Calculated properties

the aqueous cleavage of the Si-C bond of Si(OH)3-CH2SiH3 (a cluster model of SiC or SiCO) by OH⁻, 3 further explicit waters, etchant at 1 mol/L, associative path
functional: ωB97M-V/C-PCM//B3LYP-D4
remark: this method missed its lab check; the change with temperature is unreliable
log10 of the Eyring rate constant per bond (s⁻¹) at 80 °C and 1 M etchant: -0.6